DFT results

- cubic GaRuNbMg (F-43m): DFT-r2SCAN computed band gap 0.68 eV
- monoclinic NiLuCsSe3 (P2_1/m): r2SCAN+rVV10 computed band gap 0.10 eV
- hexagonal carbon (C) (P6_3/mmc): r2SCAN+rVV10 computed band gap 0.00 eV [lab value: C (phase not stated): band gap = 5.5 eV (indirect)]
- ScZr2Cu (P4mm): DFT-r2SCAN computed band gap 0.00 eV
- Ni2RuZnC (P4/mmm): DFT-HSE06 computed band gap 0.00 eV
- trigonal Yb2O2Te (P-3m1): DFT-HSE06 computed band gap 0.00 eV
- rhombohedral BaGeF (R-3m): DFT-HSE06 computed band gap 0.09 eV
- monoclinic C6H8Be2F6N4 (C2/c): DFT-HSE06 computed band gap 4.77 eV
- orthorhombic lanthanum indate: DFT-HSE06 computed band gap 4.31 eV
- Bi2SnO5 (Pnma): DFT-HSE06 computed band gap 2.55 eV
- tetragonal ZnAuIrHf (I-4m2): DFT-r2SCAN computed band gap 0.00 eV
- monoclinic CuAg3Se3 (C2/m): DFT-HSE06 computed band gap 0.00 eV
- orthorhombic In5ScY6 (Immm): DFT-r2SCAN computed band gap 0.00 eV
- monoclinic PtY4SeS2 (P2/m): DFT-HSE06 computed band gap 0.00 eV
- monoclinic Sn2AgSbSe4 (P2/m): DFT-HSE06 computed band gap 0.00 eV
- monoclinic InBaN (C2/m): r2SCAN+rVV10 computed band gap 0.00 eV
- VAu8Al2 (Cm): DFT-r2SCAN computed band gap 0.00 eV
- Tl2VBr2Cl4 (C2/m): DFT-HSE06 computed band gap 1.49 eV
- orthorhombic VPbKO4 (Pnma): DFT-HSE06 computed band gap 4.54 eV
- tetragonal Mn2Cs3Br2Cl5 (I4/mmm): DFT-HSE06 computed band gap 5.18 eV
- rhombohedral NiMn2V3P6O24 (R3): DFT-HSE06 computed band gap 2.49 eV
- rhombohedral GeSbTe3 (R-3): GW (G₀W₀@r2SCAN) computed band gap 0.58 eV
- rhombohedral VTi3Se8 (R-3m): DFT-HSE06 computed band gap 0.00 eV
- cubic Ga6CoLa2 (Fm-3m): DFT-r2SCAN computed band gap 0.00 eV